Simulation summary

[HSE06] CoB (cobalt monoboride) (I4₁/amd), (110) face, 5.2 Å thick film (remark: doubtful: it includes the strain energy of another functional's geometry): surface energy γ = 2.61 J/m²